{"compound": "PtPd3Fe2", "space_group": "Cmmm", "method": "r2SCAN+SOC", "magnetic anisotropy constant [MJ/m³]": 1.47, "magnetic anisotropy energy [meV per magnetic atom]": 0.39, "magnetic anisotropy field [T]": 3.4, "magnetic hardness parameter": 1.25, "bound on the energy product [kJ/m³]": 234}
{"compound": "Zn on AlGaAs2(001)", "method": "r²SCAN", "interface energy [J/m²]": 0.48}
{"compound": "AuCu4Pd5", "space_group": "P4/mmm", "system": "197Au Mössbauer resonance", "method": "r²SCAN", "quadrupole splitting (Au) [mm/s]": 0.03, "field gradient Vzz (Au) [×10²¹ V/m²]": 0.32, "field gradient's asymmetry (Au)": 0.00}
{"compound": "PtCoCaGe2", "space_group": "I-4m2", "method": "r²SCAN", "field gradient Vzz (Co) [×10²¹ V/m²]": -1.08}
{"compound": "Sr2Ni3AuSb4", "space_group": "P-4m2", "method": "r²SCAN", "field gradient Vzz (Au) [×10²¹ V/m²]": -3.81, "field gradient's asymmetry (Au)": 0.00}
{"compound": "Al2Ni9Cr", "space_group": "P4/mmm", "method": "r2SCAN+SOC", "magnetic anisotropy constant [MJ/m³]": 0.23, "magnetic anisotropy energy [meV per magnetic atom]": 0.19}
{"compound": "WGe2", "space_group": "Pnma", "method": "r2SCAN+SOC", "remark": "The undoped crystal's own electrons and holes change the coefficient by 10 μV/K or more up to 10²¹ per cm³ at 300 K, up to 10²¹ at 600 K and up to 10²¹ at 900 K, and the second set's often at heavier doping and lower temperature too. Those values hang on the overlap, and on giving electrons and holes the same relaxation time. HSE06 gives these bands no gap", "undoped Seebeck coefficient (c, 300 K) [μV/K]": -6}
{"compound": "AuMn2Br8", "space_group": "C2/m", "system": "197Au Mössbauer resonance", "method": "r2SCAN+rVV10", "quadrupole splitting (Au) [mm/s]": 0.43, "field gradient Vzz (Au) [×10²¹ V/m²]": 4.06, "field gradient's asymmetry (Au)": 0.10}
{"compound": "Pb(111)/rock salt-structured NaCl(001) interface", "method": "r2SCAN+rVV10", "spacing [Å]": 3.54}
{"compound": "Zr2SrF10", "space_group": "C2/c", "system": "holes", "method": "HSE06+SOC", "remark": "The holes are so heavy that they may hop rather than move in bands, which the calculation assumes", "highest power factor over relaxation time (300 K) [×10¹⁰ W/(m K² s)]": 5.5, "highest power factor over relaxation time (600 K) [×10¹⁰ W/(m K² s)]": 5.4, "highest power factor over relaxation time (900 K) [×10¹⁰ W/(m K² s)]": 4.6}
{"compound": "PbHgRb2", "space_group": "Cmcm", "method": "r²SCAN", "field gradient Vzz (Hg) [×10²¹ V/m²]": -54.5, "field gradient's asymmetry (Hg)": 0.35}
{"compound": "CuRh2Cr", "space_group": "Pmmm", "method": "r2SCAN+SOC", "orbital moments (spins along c, Cr) [μB]": 0.019, "orbital moments (spins along b, Cr) [μB]": 0.001}
{"compound": "amorphous arsenic-tellurium (14 at.% As and 86 at.% Te)", "method": "r²SCAN", "static dielectric constant": 26.241}
{"compound": "Ni9MnGe2", "space_group": "P4/mmm", "method": "r2SCAN+SOC", "magnetic anisotropy constant [MJ/m³]": -0.017, "magnetic anisotropy energy [meV per magnetic atom]": -0.0024}
{"compound": "GaInSr2S5", "space_group": "Cmc2_1", "method": "r²SCAN", "rms displacement at 298 K (Ga, a) [Å]": 0.092, "rms displacement at 298 K (Ga, b) [Å]": 0.106, "rms displacement at 298 K (Ga, c) [Å]": 0.099, "rms displacement at 298 K (S, a) [Å]": 0.098, "rms displacement at 298 K (S, b) [Å]": 0.117, "rms displacement at 298 K (S, c) [Å]": 0.102}
{"compound": "MnCa2O4", "space_group": "Pbam", "method": "r2SCAN+SOC", "magnetic anisotropy constant [MJ/m³]": 0.094, "magnetic anisotropy energy [meV per magnetic atom]": 0.048}
{"compound": "TiScSbO6", "space_group": "P-31c", "system": "Ti-on-Sb antisite, at the chemical potential limit most favorable to the defect", "method": "r2SCAN with HSE06 band edges", "formation energy with Fermi level in mid gap [eV]": 0.01}
{"compound": "Ca2CoIr3", "space_group": "R-3m", "method": "r2SCAN+SOC", "orbital moments (spins along c, Ir) [μB]": 0.020}
{"compound": "MnY2Ge3", "space_group": "Pmm2", "method": "r2SCAN+SOC", "orbital moments (spins along a, Mn) [μB]": 0.024, "orbital moments (spins along b, Mn) [μB]": 0.008}
{"compound": "MnNaIBr2", "space_group": "P2_1/m", "method": "r2SCAN+U+rVV10", "distance to the next valence band of its spin [eV]": 0.08}
{"compound": "W3Ta4", "space_group": "I4/mmm", "method": "r²SCAN", "permittivity at 633 nm (ε1)": 0.41}
{"compound": "IrFe2Mn", "space_group": "P4/mmm", "method": "r²SCAN", "field gradient Vzz (Ir) [×10²¹ V/m²]": -14.1, "field gradient's asymmetry (Ir)": 0.00, "quadrupole coupling size (Ir) [MHz]": 279, "highest NQR line (Ir) [MHz]": 139}
{"compound": "AuPd3Sr6", "space_group": "P2_1/m", "system": "197Au Mössbauer resonance", "method": "r²SCAN", "quadrupole splitting (Au) [mm/s]": -1.57, "field gradient Vzz (Au) [×10²¹ V/m²]": -14.8, "field gradient's asymmetry (Au)": 0.01}
{"compound": "Zr3PtAl3", "space_group": "Cmcm", "method": "r²SCAN", "mean Bader charge (Pt) [e]": -3.18, "mean Bader charge (Al) [e]": -0.16}
{"compound": "ScMg2I6", "space_group": "P-1", "method": "r2SCAN+rVV10", "cohesive energy [eV/atom]": 3.07, "density [g/cm³]": 4.56}
{"compound": "Hg2Ge2AsP3", "space_group": "C2", "method": "r²SCAN", "rms displacement along one axis at 0 K (Hg) [Å]": 0.043, "rms displacement along one axis at 0 K (Ge) [Å]": 0.041, "rms displacement along one axis at 0 K (As) [Å]": 0.041, "rms displacement along one axis at 0 K (P) [Å]": 0.049}
{"compound": "Mn6ScGe6", "space_group": "P6/mmm", "method": "r2SCAN+SOC", "orbital moments (spins along c, Mn) [μB]": 0.022, "orbital moments (spins along a, Mn) [μB]": 0.017}
{"compound": "PdCrSnO6", "space_group": "P42nm", "method": "r2SCAN+SOC", "magnetic anisotropy constant [MJ/m³]": 0.18, "magnetic anisotropy energy [meV per magnetic atom]": 0.11}
{"compound": "Ge2SiS6", "space_group": "Ibam", "method": "r2SCAN+SOC", "undoped Seebeck coefficient (b, 900 K) [μV/K]": 151}
{"compound": "Yb on O-terminated diamond(110)", "method": "r²SCAN", "interface energy [J/m²]": -2.51}
{"compound": "AuPd6Nb", "space_group": "P4/mmm", "system": "197Au Mössbauer resonance", "method": "r²SCAN", "quadrupole splitting (Au) [mm/s]": 0.43, "field gradient Vzz (Au) [×10²¹ V/m²]": 4.09, "field gradient's asymmetry (Au)": 0.00}
{"compound": "AlAgSe2", "space_group": "P-4m2", "method": "r²SCAN", "powder d [pm/V]": 0.51, "largest d with pump and harmonic polarised alike [pm/V]": 0.70, "Miller ratio [pm/V]": 0.004}